{"formula": "α-PbO2-type TiO2 with 4 Al for Ti and 2 O vacancies in 12 formula units", "case": "one quasi-random realization, no residual stress", "xc": "HSE06 on r2SCAN+rVV10 geometries", "remark": "the same calculation in r2SCAN+rVV10 missed its lab check; the α-PbO2-type cell is partly reconstructed; these methods wrongly put other TiO2 phases below rutile; the α-PbO2-type cell's phonons weren't tested", "relative energy (rutile = 0) [meV per formula unit]": -54.2}
{"formula": "baddeleyite-type TiO2 with 5 Zr for Ti in 8 formula units", "case": "one quasi-random realization, no residual stress", "xc": "HSE06 on r2SCAN+rVV10 geometries", "remark": "not checked against measurements; these methods wrongly put other TiO2 phases below rutile; the baddeleyite-type cell's phonons weren't tested", "relative energy (rutile = 0) [meV per formula unit]": -34.8}
{"formula": "brookite TiO2 with 2 Mg for Ti and 2 O vacancies in 8 formula units", "case": "most stable of the configurations tested, unstressed", "xc": "DFT-PBEsol", "remark": "the same calculation in r2SCAN+rVV10 missed its lab check; the rutile cell is probably only metastable; the brookite cell is partly reconstructed; these methods wrongly put other TiO2 phases below rutile; the brookite cell's phonons weren't tested", "relative energy (rutile = 0) [meV per formula unit]": -138.6}
{"formula": "anatase TiO2:Al,Li (2 Al replacing Ti, 2 interstitial Li, 8-formula-unit cell)", "case": "most stable of the configurations tested, unstressed", "xc": "HSE06 on r2SCAN+rVV10 geometries", "remark": "the same calculation in r2SCAN+rVV10 missed its lab check; these methods wrongly put other TiO2 phases below rutile", "relative energy (rutile = 0) [meV per formula unit]": -126.7}
{"formula": "brookite TiO2 with 2 Al for Ti and 2 Sb for Ti in 8 formula units", "case": "most stable of the configurations tested, unstressed", "xc": "DFT (LDA)", "remark": "the same calculation in r2SCAN+rVV10 missed its lab check; these methods wrongly put other TiO2 phases below rutile; the brookite cell's phonons weren't tested", "relative energy (rutile = 0) [meV per formula unit]": 81.5}
{"formula": "zinc- and tantalum-doped TiO2 anatase (2 Zn and 4 Ta in place of titanium in 12 formula units)", "case": "most stable of the configurations tested, unstressed", "xc": "DFT-PBEsol", "remark": "the same calculation in r2SCAN+rVV10 missed its lab check; these methods wrongly put other TiO2 phases below rutile", "relative energy (rutile = 0) [meV per formula unit]": -24.7}
{"formula": "anatase TiO2 with 1 Ti replaced by Si in a supercell of 16 formula units", "case": "no external stress", "xc": "DFT (LDA)", "remark": "the same calculation in r2SCAN+rVV10 missed its lab check; these methods wrongly put other TiO2 phases below rutile", "relative energy (rutile = 0) [meV per formula unit]": -23.2}
{"formula": "Ti-site-substituted TiO2 of α-PbO2 type containing 7 Sn per 8-formula-unit cell", "case": "one quasi-random realization, no residual stress", "xc": "r2SCAN+rVV10", "remark": "this method missed its lab check; these methods wrongly put other TiO2 phases below rutile; the α-PbO2-type cell's phonons weren't tested", "relative energy (rutile = 0) [meV per formula unit]": 19.6}
{"formula": "anatase TiO2 with 1 Y for Ti and 1 Sb for Ti in 8 formula units", "case": "lowest arrangement found, stress-free", "xc": "DFT (LDA)", "remark": "the same calculation in r2SCAN+rVV10 missed its lab check; these methods wrongly put other TiO2 phases below rutile", "relative energy (rutile = 0) [meV per formula unit]": 7.5}
{"formula": "anatase TiO2 with 2 Sc for Ti and 1 O vacancy in 8 formula units", "case": "lowest arrangement found, stress-free", "xc": "DFT-PBEsol", "remark": "the same calculation in r2SCAN+rVV10 missed its lab check; the anatase cell is probably only metastable; the anatase cell is partly reconstructed; these methods wrongly put other TiO2 phases below rutile", "relative energy (rutile = 0) [meV per formula unit]": -40.7}
{"formula": "anatase TiO2:La,Li (1 La replacing Ti, 1 interstitial Li, 8-formula-unit cell)", "case": "most stable of the configurations tested, unstressed", "xc": "r2SCAN+rVV10", "remark": "this method missed its lab check; the rutile cell is partly reconstructed; these methods wrongly put other TiO2 phases below rutile", "relative energy (rutile = 0) [meV per formula unit]": -28.1}
{"formula": "anatase TiO2 with 1 In for Ti and 1 interstitial H in 8 formula units", "case": "lowest arrangement found, stress-free", "xc": "r2SCAN+rVV10", "remark": "this method missed its lab check; these methods wrongly put other TiO2 phases below rutile", "relative energy (rutile = 0) [meV per formula unit]": 46.7}